crystal, case, functional, remark, result
an O vacancy with added N near the interface of amorphous SiO2 on amorphous InGaZnO4 (model 2), 6.6 Å into the amorphous InGaZnO4 from interface 1, HSE06, one site in one model, "net magnetic moment (spin only) in charge state +3 2 Bohr magnetons; d_min of the N atom (bond to O, q = +3) 1.221 Å; IAO partial charge on N (charge state +3) -0.15 e; max. Hirshfeld spin per atom (N, q = +3) 0.87 Bohr magnetons"
H on S's site in free-standing monolayer 2H-WS2, -, HSE06, "such sites, shapes and spins missed their lab check", "net spin magnetic moment (q = -1) 2 Bohr magnetons; nearest-neighbor H–W distance in charge state -1 2.02 Å; H Bader charge, charge state -1 -0.40 e"